First-principles data

r²SCAN+rVV10 predicts that one CO2 molecule in organosilicate glass (SiCOH) with two methyl groups to three Si (modelled as Si27C18O45H54) (at one cell's bottleneck, centred 1.99 Å from the nearest atom of the undisturbed glass, closest contact O to H 2.29 Å) (remark: the glass is a bond-switching model; one of the path's saddles is unconfirmed, so the barrier may be too low; a lower path may be missing) has a hop length d over the migration barrier of 3.0 Å, a largest net atomic displacement in the glass network on barrier crossing of 1.2 Å, a single-hop migration barrier from the shallower site (coarser settings) of 0.16 eV and an energy barrier for that single jump from its lower-energy side at coarser settings of 0.22 eV.
r²SCAN+rVV10 gives one NO molecule in SiO₂ (amorphous) (at the migration bottleneck of one glass model, inside a ring with 7 Si and 7 O members, centred 2.22 Å from the nearest atom before gas insertion, tightest contact 2.51 Å from guest N to host O) (remark: a learned potential made the glass; the search can miss sites where the gas takes an electron or reacts) a hop length d over the migration barrier of 4.9 Å, a largest net atomic displacement in the glass network on barrier crossing of 0.1 Å, a single-hop migration barrier from the shallower site (coarser settings) of 0.56 eV and an energy barrier for that single jump from its lower-energy side at coarser settings of 0.81 eV.
r²SCAN+rVV10 predicts that one triplet O2 molecule in amorphous SiN:H containing 20 at.% hydrogen (modeled as Si₄₄N₆₂H₂₆) (in a ring of 7 Si and 7 N atoms at the bottleneck of a single cell, with a closest contact of 2.18 Å (O–H), centered 1.92 Å from the nearest atom in the unperturbed amorphous structure) (remark: the glass is a bond-switching model; the search can miss sites where the gas takes an electron or reacts; for the intact gas, which may also react with the glass; the gas is partly an ion, which semilocal DFT favours) has a hop length d over the migration barrier of 5.8 Å, a largest net atomic displacement in the glass network on barrier crossing of 0.7 Å, a single-hop migration barrier from the shallower site (coarser settings) of 1.15 eV and an energy barrier for that single jump from its lower-energy side at coarser settings of 1.67 eV.
r²SCAN+rVV10 predicts that one He atom in P-doped amorphous SiO2 (PSG) with eight Si atoms for every P atom (simulation cell Si₃₂P₄O₇₄) (at the bottleneck of one simulation cell, within a ring of 5 Si, 1 P and 6 O, centered 2.12 Å from the nearest atom of the unperturbed glass, shortest contact He···O 2.33 Å) (remark: the glass is a bond-switching model) has a hop length d over the migration barrier of 4.4 Å, a largest net atomic displacement in the glass network on barrier crossing of 0.1 Å, a single-hop migration barrier from the shallower site (coarser settings) of 0.26 eV and an energy barrier for that single jump from its lower-energy side at coarser settings of 0.34 eV.
r²SCAN+rVV10 predicts that one HF molecule in a-SiOCN (11 at.% H, Si₄₀O₄₀N₁₈C₁₀H₁₄ supercell) (at one cell's bottleneck, in a ring of 12 Si, 1 C, 5 N and 6 O atoms, centred 2.33 Å from the nearest atom of the undisturbed glass, closest contact H to H 1.78 Å) (remark: the glass is a bond-switching model; for the intact gas, which may also react with the glass; one of the path's saddles is unconfirmed, so the barrier may be too low) has a hop length d over the migration barrier of 3.4 Å, a largest net atomic displacement in the glass network on barrier crossing of 0.4 Å, a single-hop migration barrier from the shallower site (coarser settings) of 0.34 eV and an energy barrier for that single jump from its lower-energy side at coarser settings of 0.43 eV.
r²SCAN+rVV10 gives one Ne atom in amorphous SiCN:H dielectric whose H atomic fraction is 21% (represented by Si₄₆N₃₂C₂₆H₂₈) (in the ring of 6 Si, 3 C and 3 N atoms forming one cell's bottleneck, centered 1.47 Å from the closest atom of the undeformed glass, with a closest contact of 1.87 Å between Ne and H) (remark: the glass is a bond-switching model) a hop length d over the migration barrier of 2.8 Å, a largest net atomic displacement in the glass network on barrier crossing of 0.6 Å, a single-hop migration barrier from the shallower site (coarser settings) of 0.67 eV and an energy barrier for that single jump from its lower-energy side at coarser settings of 0.81 eV.